Calculated properties

Within HSE06 ΔSCF on r²SCAN+rVV10 geometries, a surface Hf atom (bonded to 6 O, and to O of the adsorbate; 1.1 Å below the adsorbate-free surface's top heavy atom) beside intact adsorbed MoO2Cl2 on hydroxylated (001) face of monoclinic-phase HfO<sub>2</sub> bearing 7.6 bridging OH groups per square nanometer (at a coverage of 0.95/nm²) (remark: its lab check passed, but had no case like this; less sure for a transition metal in a compound) is found to have a Hf 4f7/2 binding energy shift relative to the substrate peak of 0.40 eV.

Within HSE06 ΔSCF on r²SCAN+rVV10 geometries, a Hf atom (bonded to 4 Cl, and to 2 O of the surface) of intact adsorbed HfCl4 on bare wurtzite ZnO(10-10) (coverage 0.75 per nm²) (remark: not checked against measurements; less sure, as electrons probably drifted into a level that the hole pulls down; less sure for a transition metal in a compound) is found to have a Hf 4f7/2 binding energy shift relative to Hf bonded to 4 Cl in gas-phase HfCl<sub>4</sub> of -1.49 eV.